Calculated properties

beryllium-doped ZnO, hexagonal BN-like polymorph with planarity enforced, 50% cation-site doping, fully relaxed Zn24Be24O48 supercell, one special quasi-random structure
functional: r²SCAN+rVV10
remark: not checked against measurements
a: 3.022 Å
lattice constant c: 4.788 Å

carbon substituting for selenium in a free-standing black-phosphorus-like puckered GeSe monolayer
functional: dielectric-dependent range-separated hybrid r²SCAN
remark: an unsure charge correction; a charge is only barely stable; such values missed their lab check
ε(+1/+2) − E_v: -0.21 eV
E_c − ε(+1/+2): 2.86 eV
defect level ε(+2/+1) with respect to the vacuum level: -5.72 eV

wet-etch step in which HCl in water breaks the Ga-P bond of the GaP cluster model Ga(OH)2(H2O)-PH2, explicit solvation by 3 extra waters, 1 molar etchant in preassociated form, bond from metal to entering group formed first
functional: r²SCAN-D4/SMD//B3LYP-D4
remark: this method missed its lab check; the change with temperature is unreliable; the metal has fewer neighbors than in many solids, so may react far more easily than its film; the metal may hold too few waters; ωB97M-V's barriers on metals are below measured ones
log10 of the per-bond transition state theory rate in s⁻¹ at 80 °C with 1 M preformed etchant complex: 4.4

aqueous conversion of [Ce(C2H4O2)(OH)(H2O)7]³⁺ (capped square antiprismatic, singlet, ligand bound by 1 carboxyl O, protonated at carboxyl O) to [Ce(C2H3O2)(H2O)8]³⁺ (capped square antiprismatic, singlet, ligand bound by 1 carboxyl O), balanced by liquid water; ligand, in any protonation state: acetate
functional: ωB97M-V/SMD//B3LYP-D4 with no outer waters
remark: not checked against measurements
change in standard Gibbs free energy at 25 °C: -0.2 kJ mol⁻¹

(2×2)-O_hcp/Ru(0001) at θ_O = 0.25, F atom (bonded to Mo; one of 3 alike) of intact adsorbed MoF6, surface concentration Γ = 0.99 nm⁻²
functional: r²SCAN ΔSCF on r²SCAN+rVV10 geometries
remark: not checked against measurements; partly dissociated, with a bond stretched by over 18%
ΔBE(F 1s) vs. F bonded to Mo in MoF6(g) (adsorbate-free surface work function Φ added): -4.73 eV
initial-state contribution to the F 1s core-level shift relative to F bonded to Mo in gas-phase MoF6, with the work function of the adsorbate-free surface added: -1.94 eV
screening term in ΔE_B(F 1s) relative to Mo-bound F in MoF6(g), with the adsorbate-free work function φ added to the Fermi-referenced E_B: -2.79 eV

rock-salt ZrN (Fm-3m), S migration by the vacancy mechanism, path: the lowest for long-range travel, on N's site, paired with a vacancy of N
functional: RPBE
remark: a rival form or path lies close; not checked against measurements
volume of migration, defined as +∂E_m/∂p: 4.5 Å3
rate of change of the diffusion barrier with equibiaxial tensile strain in the (001) plane, lowest value over orientations: -389 meV/%
maximum ∂E_m/∂ε_biax over orientations, (001) plane, tensile strain positive: 39 meV/%
(∂E_m/∂ε)_min over orientations, uniaxial stress along [100], tension positive: -160 meV/%
max. dE_m/dε over orientations (uniaxial stress ∥ [100], tensile ε > 0): 192 meV/%

gaseous GaMe(SH), name: methyl(sulfanyl)gallium
functional: ωB97X-D3(BJ)
ZPE correction: 1.220 eV
min. harmonic vib. freq.: 31 cm⁻¹
highest harmonic frequency ω_max: 3177 cm⁻¹

cluster of 4 Pd atoms on a 1L h-BN sheet, not reacted with the substrate
functional: r²SCAN+rVV10
remark: this method missed its lab check
energy of the heaped or upright form less the flat-lying form: -1.46 eV

monoclinic zirconium oxide (P2_1/c), Pd_{Zr}, in the q = 0 charge state
functional: DFT-r2SCAN
remark: such values missed their lab check
initial-state chemical shift of the oxygen 1s binding energy for one atom 2.9 Å from the centre of the defect, referenced to the perfect lattice: -0.64 eV
initial-state chemical shift of the oxygen 1s binding energy for one atom 3.5 Å from the centre of the defect, referenced to the perfect lattice: 0.02 eV
initial-state chemical shift of the oxygen 1s binding energy for one atom 3.7 Å from the centre of the defect, referenced to the perfect lattice: 0.05 eV

(111)-oriented bixbyite Y2O3 with a clean surface, ligand transfer O* + Hacac → O-H* + acac*, which hands acac to a top Y atom (originally bonded to 5 O), in-plane supercell area: 1.94 nm2
functional: ωB97M-V//r²SCAN+rVV10
remark: not checked against measurements; a lower path may exist
activation energy E_a, referenced to the adsorbed state: 0.16 eV
saddle-point energy relative to the separated reactants: -1.57 eV
E_a,rev: 1.17 eV

c-boron monophosphide, Na_{i}, charge state +1, free-carrier scattering neglected, defect concentration 1 × 10²⁰ cm⁻³
functional: r²SCAN + T-matrix and Boltzmann transport
remark: this method missed its lab check on dopants that give free carriers
κ_lat(200 K): 401 W/mK
κ_lat(400 K): 181 W/mK
κ_lat(600 K): 125 W/mK

an isolated pair of neutral Kr and Rh atoms, lowest electronic state found, relative to the separate atoms
functional: scalar-relativistic MP2
remark: not checked against measurements; less sure, as one determinant describes the pair poorly
interaction energy at a separation of 2.6 Å: -0.361 eV

zinc blende Ga0.75Sc0.25N with O on 6.25% of the anion sites and compensating vacancies on 2.08% of the cation sites, stress-free, one quasi-random Ga35Sc12N45O3 cell
functional: HSE06 on r²SCAN+rVV10 geometries
remark: not checked against measurements
relative energy (wurtzite phase = 0): 55.3 meV per formula unit

B-niobia (C2/c), Mo_{Nb}
functional: DD-RSH-CAM
remark: less sure for a partly filled d or f shell
ε(0/+1) − E_v: 3.29 eV
E_c − ε(0/+1): 1.67 eV
ε(−3/−2) − E_v: 4.61 eV
E_c − ε(−3/−2): 0.35 eV

monoclinic hafnium dioxide (P2_1/c), V_{O}-W_{Hf} complex, minimum-energy configuration at every charge state
functional: DFT-HSE06
remark: the supercell may bias an open shell's anisotropy; not checked against measurements
strain derivative of the defect formation energy, dE_f/dε, for biaxial tension in the (001) plane, q = +1, E_F at the VBM: 134 meV/%
∂E_form/∂ε for [100] uniaxial loading with free lateral relaxation, tensile strain positive, charge +1, Fermi energy at the VBM: 60 meV/%

CH3N(CH)CH2CH2N(CH3)CH3* → CH3N(CH)CH2CH2N(CH2)CH3* + H* on Al/Co-terminated CoAl(110)
functional: r²SCAN+rVV10//rev-vdW-DF2
remark: the same calculation in rev-vdW-DF2 missed its lab check; the slab's lower magnetic state isn't used
activation energy from the adsorbed reactant: 0.71 eV

InGaZnO4 (P2/m), Tc on Ga's site, with its cations ordered, in its lowest form at each charge
functional: DFT-HSE06
remark: the supercell may bias an open shell's anisotropy; not checked against measurements
change in defect formation energy at -1.5% volumetric strain under hydrostatic deformation, charge state +1, Fermi level at the VBM: 120 meV
change in defect formation energy at +1.5% volumetric strain under hydrostatic deformation, charge state +1, Fermi level at the VBM: -116 meV
E_form(ε_biax = -2%) − E_form(ε_biax = 0), (001) plane, q = +1, E_F = E_V: -19 meV
E_form(ε_biax = +2%) − E_form(ε_biax = 0), (001) plane, q = +1, E_F = E_V: 29 meV
change in defect formation energy at -1% strain under uniaxial stress along [100], charge state +1, Fermi level at the VBM: -40 meV
change in defect formation energy at +1% strain under uniaxial stress along [100], charge state +1, Fermi level at the VBM: 37 meV

polar Pca2_1 Hf0.5Zr0.5O2(001) slab between the (110) faces of two molybdenum electrodes shorted together, 8 cation planes thick, ordered alloy, bcc Mo strained to fit the film, abrupt single-domain model, polarization counted from cubic fluorite, polarized from bottom to top, with one O vacancy between cation planes 3 and 4 from the bottom, on a site that is fourfold in the bulk, one per 79 Å², neutral cell
functional: RPBE on r²SCAN+rVV10 geometries
remark: not checked against measurements
uncorrected E_form per vacancy with μ set by O2 at 0 K: 5.59 eV

cleavage by aqueous HF of the Si–O bond in the PSG cluster model SiF3-OPO(OH)2, associative pathway, 3 additional explicit waters, etchant concentration 1 mol/L
functional: ωB97M-V/SMD//B3LYP-D4
remark: this method missed its lab check
Gibbs free energy barrier at 25 °C (largest rise from the reactants or any preceding minimum): 39.5 kJ mol⁻¹
log₁₀(k_TST/s⁻¹) per bond (25 °C, [etchant] = 1 M): 5.9

La2Zn5Sn (Cmcm), r2SCAN-optimized geometry with lattice parameters a < c < b
functional: r²SCAN + Boltzmann transport with a constant relaxation time
remark: this method missed its lab check on Hall coefficients for a constant mean free path; the mean Hall coefficient's sign depends on the scattering that is assumed; so anisotropic that a polycrystal's value can lie far from the mean
ordinary Hall coefficient R_0 at 295 K in a weak field parallel to a (negative for electron-like carriers): -5.85 ×10⁻¹⁰ m³/C
ordinary Hall coefficient R_0 at 295 K in a weak field parallel to b (negative for electron-like carriers): 1.70 ×10⁻¹⁰ m³/C
normal Hall coefficient at 295 K in a weak magnetic field parallel to c (negative for n-type conduction): 7.70 ×10⁻¹⁰ m³/C
directionally averaged low-field Hall coefficient R_0 at T = 295 K: 1.18 ×10⁻¹⁰ m³/C

surface reaction SiHI3(a) → SiHI2(a) + I(a) on the Si termination of hexagonal MoSi2(10-11)
functional: harmonic transition-state theory on optB88-vdW//rev-vdW-DF2
remark: the same calculation in rev-vdW-DF2 missed its lab check on barriers; the saddle is mainly another motion than the bond's breaking; further bonds break past the saddle
log₁₀ of the forward rate constant k_f (s⁻¹) at 200 °C: 11.4
log₁₀ of the forward rate constant k_f (s⁻¹) at 300 °C: 11.7
log₁₀ of the forward rate constant k_f (s⁻¹) at 400 °C: 11.9
log10 of the reactive sticking probability at 300 °C: 0.0

C15 LuIr2, r2SCAN-optimized geometry
functional: DFT-HSE06
ballistic conductance per unit area across the (001) plane: 0.353 ×10¹⁵ S/m²
ballistic conductance per unit area across the (110) plane: 0.339 ×10¹⁵ S/m²
ballistic conductance per unit area across the (111) plane: 0.340 ×10¹⁵ S/m²

amorphous oxide with a metal composition of In:Ga:Zn = 2:1:1, O atom (bonded to 1 In, 1 Ga and 2 Zn; 2.73 Å from the defect) at an O vacancy holding one H (charge -1; as H on metal; the missing O was bonded to 3 In and 1 Zn; nearest metals In at 2.0 Å, In at 2.1 Å, Zn at 2.3 Å, In at 2.5 Å and Zn at 3.3 Å)
functional: DFT-r2SCAN
remark: not checked against measurements; a learned potential made the glass; it may ionize in a larger cell; metals trap two of the electrons, and in HSE06 such forms are almost never as stable as charge +1; includes a lasting rearrangement of the glass; without the cell's charged background, about 0.2 eV higher per unit of positive charge; with the core hole its sign may differ
initial-state chemical shift of the O 1s binding energy from its mean in the defect-free film: 0.00 eV
change in the atom's initial-state O 1s binding energy on introducing the defect: -0.35 eV

gaseous GeClBr3, name: tribromochlorogermane
functional: CCSD(T)//ωB97X-D3(BJ)
remark: not checked against measurements
AIE: 10.47 eV
electron affinity (vertical): 1.06 eV
EA_adiab: 2.10 eV
anion vertical electron detachment energy (VEDE): 3.33 eV